[PBEsol] Cu4Pt(10-11) slab (R-3m), thickness t = 6.8 Å (remark: doubtful: the k-mesh, or the interpolation on it, may be too coarse): average DOS within approximately ±0.2 eV of the Fermi level = 0.418 states/eV per atom
[PBE] Bi3AlO6 (R3), Pb substituting for Bi (site 3 of 3), 1 in 9: substitutional energy = 0.74 eV
[PBEsol] GeSi2N4 (Cc): computed largest gap near EF = 3.203 eV, computed energy separation between the highest filled and lowest empty states = 3.203 eV
[PBE] Bi2Sb2Te5Se(010) slab (Cm), thickness t = 6.4 Å: γ_surf = 0.33 J m⁻²
[PBE+rVV10L] ordered KBr0.5I0.5(110) slab (P4/mmm), thickness t = 11.9 Å (remark: doubtful: it includes the strain energy of another functional's geometry): γ_surf = 0.20 J m⁻²
[PW91] Al2CuAg(100) slab (Imm2), thickness t = 5.8 Å: average DOS within approximately ±0.2 eV of the Fermi level = 0.299 states/eV per atom
[r²SCAN+SOC] Th(110) slab (Fm-3m), thickness t = 8.8 Å: work function φ = 2.91 eV [expt.: Th (Fm-3m): work function = 3.35 eV (outgassed surface, thermionic emission)]
[PBE] Zn2Cd2SeTe3(11-20) slab (R3m), thickness t = 11.1 Å: γ_surf = 0.21 J m⁻²